diamond cubic Si (Fd-3m), Al on Si's site next to interstitial Co, charge 0, spin 1, about C3v symmetry, nucleus: Si with 4 Si at 2.34 to 2.39 Å and 1 Co at 2.47 Å, 2.47 Å from the atom with the most spin, mean of 3 alike | DD-PBE0 on HSE06 geometries | spin density integrated over the atom's Voronoi cell 0.023 electrons